DFT results

| crystal | space group | functional | remark | energy of mixing ΔE_mix (reference states: ZrTiO4 and HfTiO4, both in space group P21/m) [meV atom⁻¹] |
|---|---|---|---|---|
| HfZrTi2O8 | Pm | PBE | doubtful: the cell and its end members may not have kept one structure | 0.144 |